First-principles data

## orthorhombic Al2BP3 [C222_1], C2 configuration
PET-OMAD-S (machine-learned potential) results
formation energy from the elements: -0.4 eV/atom

## hexagonal ZrMoN2 [P-6m2]
DFT (PBE) results
remark: doubtful: it includes the strain energy of another functional's geometry
formation energy from the elements: -0.9 eV/atom

## monoclinic YIn5N6 [P2/m]
DFT (PBE) results
remark: doubtful: it includes the strain energy of another functional's geometry
formation energy from the elements: 0.0 eV/atom

## monoclinic PdPtNi2 [P2/m]
SevenNet-0 (machine-learned potential) results
formation energy from the elements: 0.0 eV/atom